Simulation summary

| Crystal | Symmetry | Theory | Mean distance from the Ni site to its 6 nearest neighbours [Å] |
|---|---|---|---|
| NiPS4 | C2/m | rVV10 | 2.391 |